Compound & System & Theory & Remark & Core-level Hf 4f7/2 binding-energy shift (relative to the substrate's own line) [eV] \\
\hline
hydroxylated monoclinic HfO$_2$(001) surface (7.6 bridging OH/nm²) & surface Hf atom (bonded to 6 O, and to N of the adsorbate; 1.1 Å below the adsorbate-free surface's top heavy atom; one of 2 alike) beside the adsorbed product of the step O-H* + Ta(NMe2)5 → O-Ta(NMe2)4* + HNMe2, coverage 0.95 per nm² & HSE06 ΔSCF on r²SCAN+rVV10 geometries & its lab check passed, but had no case like this; the product may have lower forms; less sure for a transition metal in a compound & -0.21 \\